DFT results

AlTa3O6 [P63/mcm] by r2SCAN => E_form -2.69 eV/atom
Pb2SnGeTe4 [Cm] by HSE06 => E_form -0.30 eV/atom
MoNCl [R3m] by HSE06+D3 => E_form -0.16 eV/atom
tetragonal ReWTa2 [P4/nmm] by r2SCAN => E_form -0.34 eV/atom
Bi2O3 [P-421c] by r2SCAN => E_form -1.27 eV/atom; vs experiment: Bi2O3 (monoclinic, P21/c): formation enthalpy = -574 kJ/mol (298 K)
Au3Cd2In [P-3m1] by PBEsol => E_form -0.17 eV/atom
MoFe5Al2 [R-3m] by revTPSS => E_form -0.17 eV/atom
BaSr3Zn4Sn19 [R3m] by r2SCAN+rVV10 => E_form -0.25 eV/atom
trigonal WO3 [P3] by HSEsol => E_form -2.15 eV/atom; vs experiment: WO3 (P21/c): formation enthalpy = -201.45 kcal/mol, or -2.1839 eV/atom (298 K, yellow form)
tetragonal Pt2YB2C [I4/mmm] by r2SCAN => E_form -0.70 eV/atom
NaGeB3 [R-3m] by r2SCAN => E_form -0.10 eV/atom
orthorhombic Al4Pd [Ccce] by r2SCAN => E_form -0.19 eV/atom
triclinic Ga3N2O2F11 [P-1] by r2SCAN+rVV10 => E_form -2.13 eV/atom
monoclinic Nb2HfTe9 [P2_1/m] by vdW-DF-cx => E_form -0.44 eV/atom
tetragonal BeH2 [P4_2/mnm] by r2SCAN => E_form 0.07 eV/atom; vs experiment: BeH2 (phase not stated): formation enthalpy = -19.3 kJ/mol
triclinic Mo2V2O11 [P1] by r2SCAN+U => E_form -2.06 eV/atom